[PBEsol] LiCrPBr [P3m1]: enthalpy of formation = -0.6 eV/atom